CsSrSb2As2 (space group Pm, monoclinic) by PBEsol -> mean distance from the Cs site to its 10 nearest neighbours 3.856 Å